According to HISS, a (112̄0) slab of Zn₂TlCsSb₂ (No. 164) (6.8 Å thick) has a theoretical band gap of 1.00 eV.